formula & space group & system & theory & remark & result \\
\hline
elementary step SiHCl3* → SiCl3* + H* on the Si termination of Mo3Si(110) at 11.8 nm⁻² N precoverage & - & surface cell area 1.35 nm² & harmonic transition-state theory on optB88-vdW//rev-vdW-DF2 & the same calculation in rev-vdW-DF2 missed its lab check on clean surfaces' barriers; the surface itself rearranges; the layer rearranges into a lower form than its reference; the layer has a lower arrangement that the search missed; counts from the reactant's rearranged layer; may include a further rebuilding of the surface & log10(k_f/s⁻¹) at 200 °C 6.7; log10(k_f/s⁻¹) at 300 °C 7.6; log10(k_f/s⁻¹) at 400 °C 8.3 \\
single H2 molecule on a pristine free-standing 1H-MoS2 monolayer & - & saddle-point configuration for penetration & HSE06-D3(BJ) on r²SCAN+rVV10 geometries & the gas bonds to the opening on its way, and may stay there; the molecule splits and forms again on the way & total magnetic moment 2 μB; theoretical band gap at Γ for a periodic sheet of 81 atoms 1.42 eV \\
ordered Hf0.5Zr0.5O2 & Pc, No. 7 & Ta-on-Hf substitution neighboring a Ga-on-Hf substitution, polar orthorhombic phase, Hf and Zr in alternate (001) planes, charge -1, spin 1/2, about C1 symmetry, nucleus: Ga with 6 O at 1.94 to 2.24 Å, part of the defect, 3.69 Å from the atom with the most spin & hybrid DFT (HSE06) & the isotropic part lacks core polarization & ⁶⁹Ga A-tensor eigenvalue of least magnitude 3.05 MHz; ⁶⁹Ga principal hyperfine coupling constant (second largest in magnitude) 3.19 MHz; principal value of A(⁶⁹Ga) with the greatest magnitude 4.19 MHz \\
charge-compensated Ho-doped tetragonal ZrO2 (P42/nmc) with Ho on 12.5% of cation sites and vacancies on 3.12% of O sites & - & fully relaxed, single Zr28Ho4O62 SQS & HSE06 on r²SCAN+rVV10 geometries & not checked against measurements; 4f levels left out & theoretical VBM–CBM gap (counting any defect levels) 5.56 eV \\